DFT results

compound, symmetry, system, theory, remark, result, experimental value
Ta6C, P-31m, -, hybrid DFT (HSE06), -, density of states within about 0.2 eV of the Fermi level 0.684 states/eV per atom, -
tetragonal UNiBi2, "P4/nmm, tetragonal", -, PET-OMat-S (machine-learned potential), not the ground state; without LO-TO splitting, highest zone-center phonon frequency 148 cm⁻¹, -
NiAs-type chromium(II) sulfide, -, constrained to the NbS lattice, r²SCAN+SOC, -, net magnetic moment 1.94 μB per atom, -
tetragonal Fe5Mn3, "I4/mmm, tetragonal", -, MACE-MPA-0 (machine-learned potential), -, volume 11.2 Å³ per atom, -
orthorhombic Mg2La3Sn, "Cmmm, orthorhombic", -1.2% strain applied along the [010] axis, DFT (r2SCAN), -, longest distance from La to its first shell of neighbours 3.907 Å; mean transverse strain 0.313 %, -
tetragonal WSi8, "I4/mmm, tetragonal", -, MACE-MPA-0 (machine-learned potential), -, volume 13.4 Å³ per atom, -
triclinic Sc2W2BC2, "P1, triclinic", -, SevenNet-0 (machine-learned potential), -, volume 13.8 Å³ per atom, -
rhombohedral Hf2GaC, "R3m, rhombohedral", pressurized to 8 GPa, WC, "doubtful: the average over energy may be far from the value at the Fermi level itself, and can even change the other way", density of states within about 0.2 eV of the Fermi level 0.282 states/eV per atom, -
rhombohedral Ga5NP2As2, "R3m, rhombohedral", -, PET-OMAD-S (machine-learned potential), -, bulk modulus 80 GPa, -
UNi4Zn, F-43m, -, r²SCAN+SOC, -, density of states within about 0.2 eV of the Fermi level 1.208 states/eV per atom, -
Al2Si2TeSe, P2/m, -, SG4, doubtful: it includes the strain energy of another functional's geometry, formation energy -0.29 eV per atom, -
rhombohedral Mg2Cd3S4Te, "R3m, rhombohedral", -, DFT (PBEsol), doubtful: the gap is so narrow that the bands may be inverted, mean electron effective mass 0.15 electron masses, -
Ta2IrNi8, C2/m, -, r²SCAN+rVV10, doubtful: it includes the strain energy of another functional's geometry, formation energy -0.23 eV per atom, -
Nb3WS6, R3, -, PET-OMAD-S (machine-learned potential), without LO-TO splitting, highest zone-center phonon frequency 443 cm⁻¹, -
cubic perovskite TlNiF3, "Pm-3m, cubic", -, hybrid DFT (HSE06), -, lattice constant a 4.117 Å; density 7.614 g/cm³; mean distance to the nearest neighbour 2.229 Å; shortest distance from Ni to its first shell of neighbours 2.059 Å; longest distance from Ni to its first shell of neighbours 2.059 Å, "a = 4.1 Å (cubic perovskite, after heat treatment under high pressure)"
IrCo5Ni, Cmcm, -, PBEsol+DMFT, -, largest lasting moment of a d shell in the paramagnet 0.787 μB; largest instantaneous moment of a d shell 1.623 μB; mass enhancement of the quasiparticles 2.044, -
orthorhombic TaPtSi, "Cmcm, orthorhombic", -, MS-B86bl, -, volume 15.1 Å³ per atom, -
monoclinic Bi3SbSe2Te4, "Pm, monoclinic", -2% (010) biaxial strain, GW (G0W0 from r²SCAN), -, calculated smallest direct gap 0.355 eV, -
orthorhombic Cu2BiBSe4, "Ama2, orthorhombic", -, PET-OMat-S (machine-learned potential), -, volume 22.6 Å³ per atom, -
orthorhombic zinc molybdate (ZnMoO4), "Cmcm, orthorhombic", -, hybrid DFT (HSE06), -, calculated band gap 5.16 eV, "ZnMoO4 (wolframite, P2/c): band gap 3.22 eV"
cubic VTaFe4, "F-43m, cubic", -, SevenNet-0 (machine-learned potential), -, volume 12.1 Å³ per atom, -
orthorhombic La2NiO4, "Cmce, orthorhombic", -, DFT (LDA), doubtful: it includes the strain energy of another functional's geometry, formation energy -2.86 eV per atom, -
cubic ZrCo5, "F-43m, cubic", -, PET-OMat-S (machine-learned potential), -, longitudinal speed of sound in a polycrystal 5.312 km/s; transverse speed of sound in a polycrystal 2.631 km/s; elastic Debye temperature 376.5 K, -
hexagonal Ti5Mo, "P6/mmm, hexagonal", -, DFT (r2SCAN), -, density 5.593 g/cm³; mean distance to the nearest neighbour 2.672 Å; lattice constant a 4.585 Å; lattice constant c 5.468 Å; mean distance from the Mo site to its 14 nearest neighbours 2.926 Å, -
orthorhombic AtBr2Cl, "Cmc2_1, orthorhombic", -, r²SCAN+D3(BJ), -, formation energy -0.49 eV per atom, -
orthorhombic Fe5Ni3, "Cmmm, orthorhombic", -, DFT (r2SCAN), -, net magnetic moment 2.01 μB per atom, "Fe0.625Ni0.375 (alloy): saturation moment per atom 1.914 μB (2 K, mean moment, mainly fcc)"
tetragonal Sr2PtAuGa12, "I4/mmm, tetragonal", -, DFT (r2SCAN), -, volume 19.7 Å³ per atom, -
orthorhombic Ga3Al2P4Sb, "Imm2, orthorhombic", -, hybrid DFT (HSE06), -, longest distance from Ga to its first shell of neighbours 2.577 Å, -
Bi6Se4S2Te3, C2/m, -, HSE06+D3, -, volume 30.4 Å³ per atom, -
tetragonal Mo2CrPdN, "P4/mmm, tetragonal", -, hybrid DFT (HSE06), doubtful, net magnetic moment 0.21 μB per atom, -
tetragonal ScPd6Te, "P4/mmm, tetragonal", -, optB88-vdW, -, volume 16.8 Å³ per atom, -
triclinic ordered Ta0.5Nb0.5Pt7, "P-1, triclinic", -, DFT (PBEsol), without LO-TO splitting, highest zone-center phonon frequency 199 cm⁻¹, -